Calculated properties

At the transition-state theory on ωB97M-V//r2SCAN+rVV10 level, the reaction RuCpEt(CO)2 → Ru(C5H5)Et(CO)* + CO (RuCpEt(CO)2 = dicarbonyl(cyclopentadienyl)(ethyl)ruthenium) on hydroxylated monoclinic ZrO2(-111) with 4.5 bridging OH nm⁻² (lateral cell area 1.33 nm², under 10 Pa of gas) (remark: r2SCAN+rVV10 missed its lab check on sticking probabilities; with estimated vibrations) shows a log10(r_net / s⁻¹) per site at 150 °C, competing reactions neglected of -11.8, a log10(r_net / s⁻¹) per site at 250 °C, competing reactions neglected of -9.8, a log10(r_net / s⁻¹) per site at 350 °C, competing reactions neglected of -8.4 and a log10(r_net / s⁻¹) per site at 450 °C, competing reactions neglected of -7.4.
According to r2SCAN on r2SCAN+rVV10 geometries, a C atom (in CH4AlO; bonded to 3 H and Al) of the adsorbed product of the step O-AlMe2* + H2O → O-AlMe(OH)* + CH4 (earlier: AlMe3 monomer binds at O-H and loses Me as CH4) on α-cristobalite SiO2(101) surface with 4.9 single silanol groups per nm² (θ = 0.61 nm⁻²) (remark: the product may have lower forms) has a Bader charge on C in the ground state of -0.70 e, a Bader atomic charge q(C) in the core-hole final state, hole charge counted of -1.36 e and a Bader electron gain ΔN of the adsorbate in response to core ionization (overestimates the transferred charge) of 0.09.
At the transition-state theory with Eckart tunneling on ωB97M-V//ωB97X-D3(BJ) level, the bimolecular gas-phase insertion step SiCl2 + GeH4 → GeH3SiHCl2 (remark: this method missed its lab check on rates; may be far slower at low pressure) shows a log10(k∞/cm³ molecule⁻¹ s⁻¹) at 100 °C of -26.2, a log10(k∞/cm³ molecule⁻¹ s⁻¹) at 200 °C of -23.4, a log10(k∞/cm³ molecule⁻¹ s⁻¹) at 300 °C of -21.5 and a log10(k∞/cm³ molecule⁻¹ s⁻¹) at 400 °C of -20.2.
At the optB88-vdW//r2SCAN+rVV10 level, the reaction O-H* + Mo(MeCp)(CO)2(NO) → O-Mo(CO)2(NO)* + MeCpH (Mo(MeCp)(CO)2(NO) = dicarbonyl(methylcyclopentadienyl)(nitrosyl)molybdenum) on O-terminated TiN(111) with 1 ML O on the sites of the next N layer and H on 1/3 of the O atoms (simulation cell cross-section 0.93 nm²) (remark: not checked against measurements) shows an energy of the separated products relative to the separated reactants of -0.38 eV.
According to HSE06 on r2SCAN+rVV10 geometries, a free-standing (100) film of 6 cation layers cut from polar orthorhombic (Pca21) Hf0.5Zr0.5O2 (polar axis c, Hf and Zr in alternate planes, with 1 × (O replaced by 2 F) on each face per 26 Å² cell) (remark: not checked against measurements) has a surface formation energy (mean of both faces, relative to the crystal and free HF and H2O at 0 K) of -0.1 J/m2, a relative energy ΔE with the bulk m-phase (P21/c) and isolated HF and H2O at 0 K as reference states of 47.2 meV per cation, a bulk energy of the parent phase with respect to monoclinic P21/c bulk of 66.5 meV per cation, an energy of the exchange reaction between the bare film and HF, evolving H2O, per O replaced by 2 F (negative if exothermic) of -2.422 eV, a ΔE_vac (P+ surface minus P− surface) of -0.20 eV and an IP − IP_bare (each from the bulk valence band edge and averaged over both faces) of 0.38 eV.
At the rev-vdW-DF2 level, Ir(MeCp) adsorbed on Ir(111) precovered with 5.0 O per nm² (cell cross-section 1.61 nm^2) shows a shortest bond from adsorbate Ir to surface Ir of 2.55 Å, a r_max(Ir–C), adsorbate-internal bonds of 2.23 Å and a longest C–C bond in the adsorbed species of 1.49 Å.
According to ωB97M-V//ωB97X-D3(BJ), dissociative ionization of gaseous CHCl2I into CCl2I + H⁺ + 2 e⁻ by electron impact has a thermochemical threshold at 0 K of 17.36 eV.
According to DFT (r2SCAN), a gallium vacancy (V_Ga) in GaAs (total magnetic moment 2 μB for q = -1 and 1 μB for q = -2) (remark: the carrier changes its orbital on the way; such barriers missed their lab check, and real ones can be far lower) has an activation barrier for capture of an electron at charge -1, Marcus model of 0.65 eV and a Marcus barrier for hole capture in charge state -2 of 0.23 eV.
At the DFT (r2SCAN) level, a free-standing (111) slab, 1.72 nm thick, of ZrN (Fm-3m) (13 atomic layers thick, Zr-terminated top and bottom, current in the [1-21] direction at 300 K) (remark: not checked against measurements; magnetic here, unlike the bulk, perhaps spuriously; functionals differ widely on its moments) shows a conductance per unit width in the ballistic limit of 13.6 G₀/nm, a Sharvin conductance per unit area of 0.613 ×10¹⁵ S/m², an area-normalized ballistic conductance relative to bulk of 0.541, a CRTA conductivity divided by the bulk value at identical τ of 0.272 and a G↑/(G↑ + G↓) in the ballistic limit (↑ = majority spin) of 45 %.
At the DFT-LDA level, monoclinic ZrO2, space group P21/c, doped with aluminum (12.5% of cation sites) and containing 3.12% compensating oxygen vacancies (fully relaxed Zr28Al4O62 supercell, one special quasi-random structure) (remark: not checked against measurements) shows a smallest pseudocubic lattice constant of 5.023 Å, a median of the three pseudocubic lattice parameters of 5.140 Å and a long-axis lattice parameter of the pseudocubic cell of 5.203 Å.
At the DFT (r2SCAN) level, a Zn atom (bonded to 4 O at 1.94 to 2.01 Å) in amorphous InGaZnO4 with a low mass density of 4.75 g cm⁻³ (no defects, quench #5) (remark: such values missed their lab check; a learned potential made the glass) shows a ⁶⁷Zn C_Q of -14.2 MHz and an electric-field-gradient (EFG) asymmetry η of 0.81.
According to DFT (r2SCAN), a substitutional nitrogen impurity (N_O) in an amorphous oxide of In and Ga in the atomic ratio 1:1 (O site with O–Ga bonds of 1.85, 1.88 and 2.04 Å before defect formation, εF at the CBM, μ = ½E(N2) and ½E(O2)) (remark: a learned potential made the glass; not checked against measurements, and a related check on crystals missed; a single hole may be bound too weakly; one site in one model) has an E_form, charge state 0 of 4.49 eV.
According to rev-vdW-DF2, a 5-layer stack of WSe2 in AbA BcB AbA BcB CbC stacking (stacking listed bottom to top, anions in uppercase) (remark: not checked against measurements) has a V_2 − V_1 (mean electrostatic potential at each layer's atoms, layers numbered from the bottom) of -40.8 mV, a V_3 − V_2 (mean electrostatic potential at each layer's atoms, layers numbered from the bottom) of 50.2 mV, a V_4 − V_3 (mean electrostatic potential at each layer's atoms, layers numbered from the bottom) of -51.3 mV and a V_5 − V_4 (mean electrostatic potential at each layer's atoms, layers numbered from the bottom) of -10.7 mV.
According to r2SCAN+rVV10, a cluster of 4 Pt atoms on the clean (100) surface of distorted cubic TaN (lowest-energy geometry found, no chemical reaction with the support) (remark: this method missed its lab check; rests on an intact structure that is metastable against reacting with the surface; the slab's magnetism may be an artefact; a soft, vacancy-free slab, unlike the real crystal) has an energy per metal atom referenced to the bulk phase of the metal of 0.47 eV, a per-atom atomisation energy of the adsorbed cluster into gas-phase atoms, leaving the clean slab of 5.64 eV and a fragmentation energy into adsorbed clusters of 2 and 2 atoms of 1.28 eV.
According to HISS, a substitutional chlorine impurity (Cl_O) in an amorphous oxide of Ga and Zn in the atomic ratio 2:1 (O site originally coordinated by three Ga atoms at 1.84, 1.86 and 1.87 Å) (remark: a learned potential made the glass; not checked against measurements; one site in one model) has a reaction energy for filling the oxygen vacancy with ½Cl2 (charge state 0 → +1, Fermi level at the CBM, negative if favorable) of -0.50 eV and a reaction energy for filling the oxygen vacancy with ½Cl2 (charge state +2 → +1, Fermi level at the CBM, negative if favorable) of -2.94 eV.
According to transition-state theory on HSE06-D3(BJ)//r2SCAN+rVV10, the reaction O-H* + hexyne → O-(hexyne·H)* (hexyne = 3-hexyne) on a-Ta2O5 with an OH site density of 4.7 sites/nm² (lateral cell area 1.27 nm², under 10 Pa of gas) (remark: r2SCAN+rVV10 missed its lab check on sticking probabilities; a lower path may exist; one patch of a glass that a learned potential made; the saddle may be that of another motion; the slab has a lower form) has an Arrhenius activation energy for reaction from the adsorbed state (250 °C) of 1.60 eV, a log10 k_fwd (k_fwd in s⁻¹, adsorbed reactant) at 250 °C of -3.9, a log10(k_−1/s⁻¹) for the reverse step at 250 °C of -9.2 and a log10 of the probability of reaction per gas-surface collision at 250 °C of -11.2.